With rVV10, we obtain for rhombohedral SnSbSe₃ (R3̄, no. 148) a lowest optical phonon at the zone centre (negative if imaginary) of 29.93 cm⁻¹.
With PBEsol, we obtain for trigonal ordered Ga₀.₂₅Al₀.₇₅As₀.₅Sb₀.₅ (P3m1, no. 156) (applied [0001]–[112̄0] shear of +1.12%) a lowest optical phonon at the zone centre (negative if imaginary) of 40.82 cm⁻¹.
Calculations on MgZr3N (Pmmm) (-1.2% biaxial strain in the (100) plane) with HSE06 yield a lowest optical phonon at the zone centre (negative if imaginary) of 152.9 cm⁻¹.
Calculations on orthorhombic silicon(IV) selenide (SiSe₂) (Ibam, no. 72) (at 6 gigapascals) with LDA yield a lowest optical phonon at the zone centre (negative if imaginary) of 90.59 cm⁻¹.
Calculations on monoclinic BiSAt (P2₁/m, no. 11) (+4.5% strain along [100], no Poisson relaxation) with HSE06+D3(BJ) yield a lowest optical phonon at the zone centre (negative if imaginary) of 39.25 cm⁻¹.
With HSE06, we obtain for orthorhombic PtRh₂Ga (Cmmm, no. 65) a lowest optical phonon at the zone centre (negative if imaginary) of 43.90 cm⁻¹.
With r2SCAN, we obtain for rhombohedral Sc₂ZnGeO₆ (R3, no. 146) (applied [112̄0]–[11̄00] shear of +1.8%) a lowest optical phonon at the zone centre (negative if imaginary) of 105.1 cm⁻¹, a mean electronic relative permittivity of 4.279 and a long-wavelength refractive index (mean over directions) of 2.069.
With PET-MAD-S 1.6 (machine-learned potential), we obtain for rhombohedral HfNF (R3̄m, no. 166) a lowest optical phonon at the zone centre (negative if imaginary) of 111.5 cm⁻¹.
With PBEsol, we obtain for TaNbW2 (Imm2) a lowest optical phonon at the zone centre (negative if imaginary) of 141.5 cm⁻¹, an electron-phonon coupling constant λ of 0.279 and an electrons' mean free path at 300 K of 14.15 nm.
With r2SCAN, we obtain for rhombohedral TiNb₄ (R3̄m, no. 166) a lowest optical phonon at the zone centre (negative if imaginary) of 122.8 cm⁻¹.
Calculations on cubic Ga₄As₃Bi (P4̄3m, no. 215) with GAM yield a lowest optical phonon at the zone centre (negative if imaginary) of 59.99 cm⁻¹.
With HSEsol, we obtain for hexagonal ScPd₂Zn₃ (P6/mmm, no. 191) a lowest optical phonon at the zone centre (negative if imaginary) of 35.86 cm⁻¹.
Calculations on GaAlNP (Pmn21) with r2SCAN yield a lowest optical phonon at the zone centre (negative if imaginary) of 104.3 cm⁻¹.
Calculations on hexagonal BaNi₃Ag₂ (P6/mmm, no. 191) (lattice parameters set to BaPt₃Ag₂ values) with vdW-DF2 (remark: doubtful) yield a lowest optical phonon at the zone centre (negative if imaginary) of -97.61 cm⁻¹.
With PBEsol, we obtain for trigonal Nb₂W₃Mo₄ (P3̄m1, no. 164) a lowest optical phonon at the zone centre (negative if imaginary) of 117.9 cm⁻¹.
Calculations on orthorhombic W₅Ag (Cmmm, no. 65) ((001) biaxial strain, ε_∥ = +2%, ε_⊥ = 0) with HSE06 yield a lowest optical phonon at the zone centre (negative if imaginary) of -54.09 cm⁻¹.
With r2SCAN+D3(BJ), we obtain for trigonal TiPtS₄ (P3̄m1, no. 164) a lowest optical phonon at the zone centre (negative if imaginary) of 36.16 cm⁻¹.
With r2SCAN, we obtain for tetragonal In₄BiSb₂Se (I4̄2m, no. 121) (-1% (100) biaxial strain) a lowest optical phonon at the zone centre (negative if imaginary) of 32.43 cm⁻¹.
Calculations on MgCdO2 (R-3m) with r2SCAN yield a lowest optical phonon at the zone centre (negative if imaginary) of 161.7 cm⁻¹, a mean lattice thermal conductivity at 300 K of 8.931 W/(m K), a lattice thermal conductivity across the c axis at 300 K of 9.148 W/(m K), a lattice thermal conductivity along the c axis at 300 K of 8.498 W/(m K) and a mean lattice thermal conductivity at 300 K with a single isotope of each element of 9.194 W/(m K).
With r2SCAN, we obtain for CaNi4O8 (R-3m) (-1.5% uniaxial strain along [0001]) a lowest optical phonon at the zone centre (negative if imaginary) of 148.5 cm⁻¹.
Calculations on tetragonal dimagnesium silicate (Mg₂SiO₄) (I4̄2d, no. 122) (at 1.5 gigapascals) with PBEsol yield a lowest optical phonon at the zone centre (negative if imaginary) of 139.0 cm⁻¹, a mean electronic relative permittivity of 2.860, a long-wavelength refractive index (mean over directions) of 1.691 and a birefringence (extraordinary less ordinary index) of -0.018. Experimentally, Mg2SiO4 (forsterite, Pnma) at ambient pressure has a size of the birefringence of 0.035 (at 589 nm, gamma minus alpha). Experimentally, Mg2SiO4 (orthorhombic, Pnma) at ambient pressure has a refractive index of 1.65 (at 589 nm).
Calculations on ThOsH6 (R-3m) (at 2 GPa) with PBEsol0 yield a lowest optical phonon at the zone centre (negative if imaginary) of 72.52 cm⁻¹.
Calculations on rhombohedral ordered Cd₀.₂Hg₀.₈Se₀.₂Te₀.₈ (R3m, no. 160) (+3% (112̄0) biaxial strain) with r2SCAN yield a lowest optical phonon at the zone centre (negative if imaginary) of 16.73 cm⁻¹.
With MACE-MPA-0 (machine-learned potential), we obtain for cubic TiAgCo₄ (F4̄3m, no. 216) a lowest optical phonon at the zone centre (negative if imaginary) of 108.1 cm⁻¹.
With PBEsol, we obtain for trigonal Pt₃Ag₂Cu (P3̄m1, no. 164) (uniaxial strain ∥ [112̄0]: +2%) a lowest optical phonon at the zone centre (negative if imaginary) of 34.55 cm⁻¹.
With PET-OMAD-S (machine-learned potential), we obtain for rhombohedral YInS₂ (R3̄m, no. 166) a lowest optical phonon at the zone centre (negative if imaginary) of 48.62 cm⁻¹.
Calculations on B1 aluminium nitride (-3.6% (001) biaxial strain) with r2SCAN+D3(BJ)-ATM yield a lowest optical phonon at the zone centre (negative if imaginary) of 313.8 cm⁻¹, a mean electronic relative permittivity of 4.633, a long-wavelength refractive index (mean over directions) of 2.152 and a birefringence (extraordinary less ordinary index) of 0.070. In experiments on unstrained AlN (P63mc), the electronic permittivity is 4.6. In experiments on unstrained AlN (phase not stated), the refractive index is 2.2 (visible light).
With r2SCAN, we obtain for tetragonal ordered GaAs₀.₂₅P₀.₂₅Sb₀.₅ (I4̄, no. 82) (uniaxial strain ∥ [100]: +1.5%) a lowest optical phonon at the zone centre (negative if imaginary) of 71.94 cm⁻¹.
With PET-MAD-S 1.6 (machine-learned potential), we obtain for orthorhombic AlInSbBi (Pmm2, no. 25) a lowest optical phonon at the zone centre (negative if imaginary) of 42.79 cm⁻¹.
Calculations on orthorhombic SrTiSi₂O₇ (Cmcm, no. 63) (uniaxial strain ∥ [001]: +0.75%) with PBEsol yield a lowest optical phonon at the zone centre (negative if imaginary) of 64.70 cm⁻¹, a mean electronic relative permittivity of 3.306 and a long-wavelength refractive index (mean over directions) of 1.818.
With SevenNet-l3i5 (machine-learned potential), we obtain for CuAl4 (R-3m) a lowest optical phonon at the zone centre (negative if imaginary) of 74.86 cm⁻¹.
Calculations on trigonal CsKZrF₆ (P312, no. 149) with PBEsol yield a lowest optical phonon at the zone centre (negative if imaginary) of 30.79 cm⁻¹, a mean electronic relative permittivity of 1.944, a long-wavelength refractive index (mean over directions) of 1.394 and a birefringence (extraordinary less ordinary index) of -0.023.